Formula  Space group  System  Theory  Result
trigonal KNaWBr6  P-31c, trigonal  -  r2SCAN+U+rVV10  field gradient Vzz (K) -0.24 ×10²¹ V/m²; field gradient's asymmetry (K) 0.00; quadrupole coupling size (K) 0.355 MHz; highest NQR line (K) 0.178 MHz; field gradient Vzz (Na) 0.25 ×10²¹ V/m²; field gradient's asymmetry (Na) 0.00
Rb2UI2Br4  C2/m  -  r2SCAN+U  energy above hull 6 meV/atom; density 4.38 g/cm³
orthorhombic CuZnRhO4  Imma, orthorhombic  -  r2SCAN+U  mean Bader charge (Cu) 1.22 e; mean Bader charge (Zn) 1.35 e; mean Bader charge (Rh) 1.59 e; mean Bader charge (O) -1.04 e
orthorhombic LaZn2AsN  Cmcm, orthorhombic  -  r2SCAN  reflectance (450 nm) 38 %; reflectance (550 nm) 37 %; reflectance (633 nm) 43 %; reflectance (650 nm) 44 %
orthorhombic Ca2RuB10  Pbam, orthorhombic  Ru-99 Moessbauer spectrometry  r2SCAN  isomer shift against Ru metal (Ru) -0.02 mm/s; quadrupole coupling (Ru) -1.74 mm/s; field gradient Vzz (Ru) -22.4 ×10²¹ V/m²; field gradient's asymmetry (Ru) 0.25
hexagonal HfRhGe  P-62m, hexagonal  -  r2SCAN  resistivity times mean free path along worst axis 25.0 ×10⁻¹⁶ Ω m²
tetragonal YHf2Ru3  P4/mmm, tetragonal  -  r2SCAN  bulk modulus 174 GPa
C5H4O2N2  P21  -  r2SCAN+rVV10  elastic constant (C11) 20.5 GPa; elastic constant (C12) 5.4 GPa; elastic constant (C13) 11.8 GPa; elastic constant (C22) 56.7 GPa; elastic constant (C23) 17.3 GPa; elastic constant (C33) 24.2 GPa
ZnAlAsS  R3m  -  r2SCAN  bulk modulus 74 GPa
tetragonal SrPd4Zn8  I4/mmm, tetragonal  -  r2SCAN  mean Bader basin volume (Sr) 17.5 Å³; mean Bader basin volume (Pd) 18.8 Å³; mean Bader basin volume (Zn) 14.7 Å³
NiPt  Cmcm  -  r2SCAN  states at the Fermi level 0.99 per eV per atom
orthorhombic Mg5NiAu6  Immm, orthorhombic  -  r2SCAN  mean Bader basin volume (Mg) 5.6 Å³; mean Bader basin volume (Ni) 12.1 Å³; mean Bader basin volume (Au) 26.8 Å³
orthorhombic indium(I) tetrafluoroborate  Pmn21, orthorhombic  -  r2SCAN  electrons per atom (filled shells, F 2p) 5.5; band centre from the valence band top (filled shells, F 2p) -4.56 eV
cubic ZrCoRhGa  F-43m, cubic  -  r2SCAN  shear modulus 69.1 GPa; Young's modulus 183 GPa; Poisson ratio 0.33; density 9.01 g/cm³; hydrostatic bulk modulus 175 GPa; universal anisotropy index 0.28
hexagonal ZrAuZn4  P6/mmm, hexagonal  -  r2SCAN  resistivity times mean free path along worst axis 14.7 ×10⁻¹⁶ Ω m²
monoclinic RbAgFeBr5  C2/c, monoclinic  -  HSE06  sizes of the largest moments within atomic spheres (Fe) 3.92 μB; sizes of the largest moments within atomic spheres (Br) 0.13 μB